Simulation summary

alpha-Al₂O₃, complex of Mg replacing Al and Zn replacing Al, charge -1, spin 1/2, about C1 symmetry, nucleus: Al with 6 O at 1.86 to 1.97 Å, 1.86 Å from the atom with the most spin | hybrid DFT (HSE06) (remark: HSE06, which gave the structure, may spread the hole too far) | ²⁷Al C_Q: -1.68 MHz | η_Q: 0.46 | Voronoi spin population of the atom: -0.004 electrons | PAW-sphere s spin population of the atom: -0.002 electrons | site-projected net spin of p character (PAW sphere): -0.003 electrons | integrated d spin density inside the atomic PAW sphere: -0.001 electrons
AlN, Pd replacing Al, charge 0, spin 3/2, about C3v symmetry, nucleus: Al with 4 N at 1.88 to 1.89 Å, 3.11 Å from the atom with the most spin, mean of 3 alike | DD-PBE0 on HSE06 geometries | ²⁷Al C_Q: 2.19 MHz | Voronoi spin population of the atom: 0.006 electrons